First-principles data

Hg₅Br₃Cl (Cm); r2SCAN+D3; E_form: -0.48 eV per atom